{"formula": "a free-standing (100) film of 6 cation layers cut from brookite (Pbca) TiO2", "case": "indexed on a 9.2 × 5.4 × 5.1 Å cell, with 1 × (O replaced by NH) on each face per 28 Å² cell", "xc": "LDA on r2SCAN+rVV10 geometries", "remark": "not checked against measurements; these methods wrongly put other TiO2 phases below rutile", "energy relative to the bulk rutile (P42/mnm) phase and free NH3 and H2O at 0 K [meV per cation]": 497.3, "bulk energy of the corresponding polymorph with respect to rutile (P42/mnm) [meV per cation]": -31.7}